First-principles data

TaMo4CN4 [P3m1, No. 156], P_C center, 1 out of 4
functional: r2SCAN+rVV10
density of electronic states g(E) within roughly 0.4 eV on either side of the Fermi level: 0.407 states/eV per atom

BiSbAs2 [R3m, No. 160], Mg_Sb center, 1 out of 7
functional: r²SCAN
density of electronic states g(E) within roughly 0.4 eV on either side of the Fermi level: 0.147 states/eV per atom

NbTi3O8 [Cm, No. 8], Va_Ti^0 center (site 1 of 3), 36-atom simulation cell
functional: BEEF-vdW
density of electronic states g(E) within roughly 0.4 eV on either side of the Fermi level: 0.413 states/eV per atom

V6SnGe [Pm-3, No. 200]
functional: r2SCAN+SOC
density of electronic states g(E) within roughly 0.4 eV on either side of the Fermi level: 1.249 states/eV per atom

Sr5Pd2Sn [Fmmm], neutral Sn-on-Pd antisite, 32-atom cell
functional: rev-vdW-DF2
density of electronic states g(E) within roughly 0.4 eV on either side of the Fermi level: 0.553 states/eV per atom

CoRu8 [C2/m, No. 12]
functional: vdW-DF2
density of electronic states g(E) within roughly 0.4 eV on either side of the Fermi level: 1.170 states/eV per atom

Sn3Ge2 [Cm, No. 8]
functional: HSEsol
density of electronic states g(E) within roughly 0.4 eV on either side of the Fermi level: 0.044 states/eV per atom

Cu2SiSe4 [I-42m, No. 121], Va_Cu^0 center, 35-atom simulation cell
functional: LDA
density of electronic states g(E) within roughly 0.4 eV on either side of the Fermi level: 0.725 states/eV per atom

Ti6PtAu [Pm-3], Pd substituting for Au, 1 in 4
functional: PBEsol
density of electronic states g(E) within roughly 0.4 eV on either side of the Fermi level: 1.169 states/eV per atom

AgCuIn4 [Fmmm]
functional: PBEsol
density of electronic states g(E) within roughly 0.4 eV on either side of the Fermi level: 0.353 states/eV per atom

Y4BiAs2Se [P2/m, No. 10], Lu_Y center (next to 3 As, 2 Bi and 1 Se), 1 out of 16
functional: PBEsol
density of electronic states g(E) within roughly 0.4 eV on either side of the Fermi level: 0.271 states/eV per atom

YPdGa2 [Cmcm, No. 63]
functional: r2SCAN+D3(BJ)+SOC
density of electronic states g(E) within roughly 0.4 eV on either side of the Fermi level: 0.386 states/eV per atom

La6PS5 [C2/m, No. 12]
functional: r2SCAN+SOC
density of electronic states g(E) within roughly 0.4 eV on either side of the Fermi level: 0.494 states/eV per atom

IrIn6 [P4/mmm, No. 123], Ag_Ir center, 1 out of 4
functional: r²SCAN
density of electronic states g(E) within roughly 0.4 eV on either side of the Fermi level: 0.453 states/eV per atom

Ca2IrO4 [Cmmm, No. 65], Va_O^0 center (5-fold site), 28-atom simulation cell
functional: PBEsol
density of electronic states g(E) within roughly 0.4 eV on either side of the Fermi level: 0.475 states/eV per atom

CaLaPd2As2 [P-3m1, No. 164], Va_As^0 center, 24-atom simulation cell
functional: optB88-vdW
remark: doubtful
density of electronic states g(E) within roughly 0.4 eV on either side of the Fermi level: 0.350 states/eV per atom

Sr2Pt5Ag5 [Pmmm, No. 47], Au_Pt center (next to 5 Ag and 3 Pt), 1 out of 10
functional: LDA
density of electronic states g(E) within roughly 0.4 eV on either side of the Fermi level: 0.382 states/eV per atom

Sr5PtAg2 [P-1]
functional: GAM
density of electronic states g(E) within roughly 0.4 eV on either side of the Fermi level: 0.639 states/eV per atom

L12 TaIr3, Bi_Ta center, 1 out of 8
functional: LDA
density of electronic states g(E) within roughly 0.4 eV on either side of the Fermi level: 0.479 states/eV per atom

La2Ni3PtSi3Ge [P-4m2]
functional: HSE06
density of electronic states g(E) within roughly 0.4 eV on either side of the Fermi level: 0.423 states/eV per atom
ΔH_mix relative to La2Ni3PtGe4 (P-4m2) and La2Ni3PtSi4 (P-4m2): 3.533 meV atom⁻¹

Cu6Zn5Al [Cmmm, No. 65]
functional: SOGGA
density of electronic states g(E) within roughly 0.4 eV on either side of the Fermi level: 0.233 states/eV per atom

Pt5InBi [P4/mmm, No. 123], Va_In^0 center, 28-atom simulation cell
functional: HSE06
density of electronic states g(E) within roughly 0.4 eV on either side of the Fermi level: 0.338 states/eV per atom

Ti2MoNi9 [P4/mmm, No. 123]
functional: r2SCAN+rVV10
density of electronic states g(E) within roughly 0.4 eV on either side of the Fermi level: 1.051 states/eV per atom

D022 TaAl3 [I4/mmm], Be substituting for Al (site 1 of 2), 6.67% Be
functional: PBEsol
density of electronic states g(E) within roughly 0.4 eV on either side of the Fermi level: 0.219 states/eV per atom